Simulation summary

CsRb2U2O7 (space group #63) was studied in HSE06, where its calculated minimum direct band gap equals 2.97 eV.

Na3Tl3PuI8 (space group #166) was studied in r2SCAN+U, where its local magnetic moment on Pu equals 5.68 Bohr magnetons.